Calculated properties

Compound, Space group, Case, Theory, Remark, Result
1T-titanium diselenide, -, CB electrons, r2SCAN+SOC, "The undoped crystal's own electrons and holes change the coefficient by 10 μV/K or more up to 10²¹ per cm³ at 300 K, up to 10²¹ at 600 K and up to 10²¹ at 900 K, and the second set's often at heavier doping and lower temperature too. Those values hang on the overlap, and on giving electrons and holes the same relaxation time. r2SCAN can close a real gap. HSE06 gives these bands no gap", maximum power factor divided by relaxation time at 300 K 7.6 ×10¹⁰ W/(m K² s); maximum power factor divided by relaxation time at 600 K 18 ×10¹⁰ W/(m K² s); maximum power factor divided by relaxation time at 900 K 21 ×10¹⁰ W/(m K² s)
InAl11O17, P63/mmc, electrons, HSE06+SOC, -, maximum power factor divided by relaxation time at 300 K 14 ×10¹⁰ W/(m K² s); maximum power factor divided by relaxation time at 600 K 21 ×10¹⁰ W/(m K² s); maximum power factor divided by relaxation time at 900 K 23 ×10¹⁰ W/(m K² s)
La₅Pb₃P, "P6₃/mcm, #193", CB electrons, HSE06+SOC, -, maximum power factor divided by relaxation time at 300 K 13 ×10¹⁰ W/(m K² s); maximum power factor divided by relaxation time at 600 K 13 ×10¹⁰ W/(m K² s); maximum power factor divided by relaxation time at 900 K 13 ×10¹⁰ W/(m K² s)
CdCN₃H₆I₃, "Cc, #9", hole carriers, HSE06+SOC, -, maximum power factor divided by relaxation time at 300 K 7.3 ×10¹⁰ W/(m K² s); maximum power factor divided by relaxation time at 600 K 12 ×10¹⁰ W/(m K² s); maximum power factor divided by relaxation time at 900 K 13 ×10¹⁰ W/(m K² s)
Ba₃MoO₆, "P2₁/c, #14", CB electrons, r2SCAN+SOC, -, maximum power factor divided by relaxation time at 300 K 12 ×10¹⁰ W/(m K² s); maximum power factor divided by relaxation time at 600 K 27 ×10¹⁰ W/(m K² s); maximum power factor divided by relaxation time at 900 K 34 ×10¹⁰ W/(m K² s)
SiAsS3, C2/m, electrons, HSE06+SOC, -, maximum power factor divided by relaxation time at 300 K 10 ×10¹⁰ W/(m K² s); maximum power factor divided by relaxation time at 600 K 23 ×10¹⁰ W/(m K² s); maximum power factor divided by relaxation time at 900 K 38 ×10¹⁰ W/(m K² s)
La₆MoO₁₂, "R3̄, #148", CB electrons, r2SCAN+SOC, "The electrons are so heavy that they may hop rather than move in bands, which the calculation assumes", maximum power factor divided by relaxation time at 300 K 3.1 ×10¹⁰ W/(m K² s); maximum power factor divided by relaxation time at 600 K 2.2 ×10¹⁰ W/(m K² s); maximum power factor divided by relaxation time at 900 K 1.8 ×10¹⁰ W/(m K² s)
α-tantalum oxyphosphate, -, CB electrons, HSE06+SOC, -, maximum power factor divided by relaxation time at 300 K 22 ×10¹⁰ W/(m K² s); maximum power factor divided by relaxation time at 600 K 47 ×10¹⁰ W/(m K² s); maximum power factor divided by relaxation time at 900 K 64 ×10¹⁰ W/(m K² s)
La₄NiO₈, "Cmmm, #65", hole carriers, HSE06+SOC, -, maximum power factor divided by relaxation time at 300 K 12 ×10¹⁰ W/(m K² s); maximum power factor divided by relaxation time at 600 K 19 ×10¹⁰ W/(m K² s); maximum power factor divided by relaxation time at 900 K 26 ×10¹⁰ W/(m K² s)
Cu₂ZnTiS₄, "I4̄2m, #121", hole carriers, r2SCAN+SOC, "The undoped crystal's own electrons and holes change the coefficient by 10 μV/K or more up to 10¹⁸ per cm³ at 600 K and up to 10¹⁹ at 900 K, and the second set's often at heavier doping and lower temperature too. Those values, of which some even have their sign reversed, hang on the gap, and on giving electrons and holes the same relaxation time. r2SCAN usually makes a gap too narrow. HSE06 gives these bands a gap of 1.64 eV", maximum power factor divided by relaxation time at 300 K 19 ×10¹⁰ W/(m K² s); maximum power factor divided by relaxation time at 600 K 38 ×10¹⁰ W/(m K² s); maximum power factor divided by relaxation time at 900 K 45 ×10¹⁰ W/(m K² s)
Sr₂Ca₂Bi₂O, "I4/mmm, #139", hole carriers, r2SCAN+SOC, "The undoped crystal's own electrons and holes change the coefficient by 10 μV/K or more up to 10¹⁸ per cm³ at 900 K, and the second set's often at heavier doping and lower temperature too. Those values hang on the gap, and on giving electrons and holes the same relaxation time. r2SCAN usually makes a gap too narrow. HSE06 gives these bands a gap of 0.76 eV", peak relaxation-time-normalized power factor at 300 K with S at least 100 μV K⁻¹ in absolute value 5.0 ×10¹⁰ W/(m K² s)
trirutile LiNbWO₆, -, CB electrons, r2SCAN+SOC, -, maximum power factor divided by relaxation time at 300 K 32 ×10¹⁰ W/(m K² s); maximum power factor divided by relaxation time at 600 K 51 ×10¹⁰ W/(m K² s); maximum power factor divided by relaxation time at 900 K 59 ×10¹⁰ W/(m K² s)